the Al0.6875Ga0.3125As0.4375P0.1875Sb0.375–AlAs heterointerface, coherently strained to (001)-oriented GaAs was studied in HSE06+SOC, where its electron barrier from the first layer into the second equals -0.0845 eV, its hole barrier from the first layer into the second equals 0.724 eV, its calculated first layer's gap equals 1.33 eV and its calculated second layer's gap equals 1.97 eV.